Simulation summary

ordered GaAs0.4Sb0.6 in R3m, No. 160 was studied in vdW-DF-cx, where its volume equals 27.2 Å^3/atom.